Simulation summary

According to GGA-PBE, Pb2HgB2O6 [R-3m] has an electron band mass of 0.40 mₑ. According to vdW-DF2, rhombohedral Mg2Zn3O5 [R3m, #160] (at 2 GPa) has an electron band mass of 0.23 mₑ. At the SCAN level, orthorhombic SnSiO4 [Cmmm, #65] ((001) plane strained biaxially by -1%) shows an electron band mass of 0.29 mₑ. At the GGA-PBEsol level, HfO2 [Pca21] shows an electron band mass of 1.83 mₑ. At the DFT-LDA level, SnSi5C6 [C2] (at 20 GPa) shows an electron band mass of 0.29 mₑ. According to GGA-PBEsol, rhombohedral SnSi11 [R3, #146] (remark: doubtful: the gap is so narrow that the bands may be inverted) has an electron band mass of 0.27 mₑ. At the DFT-LDA level, tetragonal InGa2PAs2 [I-4m2, #119] shows an electron band mass of 0.03 mₑ. According to DFT-LDA, monoclinic SnSi5 [C2/m, #12] (+3% biaxial strain parallel to (100), zero out-of-plane strain) (remark: doubtful: the gap is so narrow that the bands may be inverted) has an electron band mass of 0.27 mₑ.